{"compound": "zinc aluminum sulfide (ZnAl2S4)", "space_group": "#227", "method": "DFT-r2SCAN", "formation energy from the elements [eV/atom]": -1.2}
{"compound": "Na2NiO2", "space_group": "Cmc21", "method": "r2SCAN+U", "formation energy from the elements [eV/atom]": -1.4}
{"compound": "Tl2Zn3F8", "space_group": "#12", "method": "r2SCAN+rVV10", "formation energy from the elements [eV/atom]": -2.4}
{"compound": "Cu2AlBO4", "space_group": "#82", "method": "DFT-r2SCAN", "formation energy from the elements [eV/atom]": -1.9}
{"compound": "Cr2O(PO4)", "space_group": "#15", "method": "r2SCAN+U+rVV10", "formation energy from the elements [eV/atom]": -2.3}
{"compound": "CaCu", "space_group": "Cmcm", "method": "DFT-r2SCAN", "formation energy from the elements [eV/atom]": -0.1}
{"compound": "Heusler Ru2TaGa", "method": "r2SCAN+rVV10", "formation energy from the elements [eV/atom]": -0.7}
{"compound": "LaCuTeSe", "space_group": "#14", "method": "r2SCAN+rVV10", "formation energy from the elements [eV/atom]": -1.4}